Calculated properties

According to PET-OMat-S (machine-learned potential), Y3Ge7 [Cmmm] (+1.2% equibiaxial strain in (001)) has an elastic strain energy of 2.253 meV atom⁻¹ and a mean in-plane normal stress in the tension-positive convention of 1.406 GPa.

According to PET-OMat-S+D3(BJ) (machine-learned potential), ordered In0.125Ga0.875Te0.25Se0.75 [P3m1] (+0.8% equibiaxial strain in (0001)) has an elastic strain energy of 0.953 meV atom⁻¹ and a mean in-plane normal stress in the tension-positive convention of 0.714 GPa.

At the PBEsol level, CdSiO3 [P21/c] (+1% uniaxial strain along [010]) shows an elastic strain energy of 0.621 meV atom⁻¹ and a uniaxial stress (tension positive) of 1.573 GPa.

At the SevenNet-l3i5 (machine-learned potential) level, Mo3V2Nb4 [P-3m1] (-1% equibiaxial strain in (0001)) shows an elastic strain energy of 1.570 meV atom⁻¹ and a mean in-plane normal stress in the tension-positive convention of -1.541 GPa.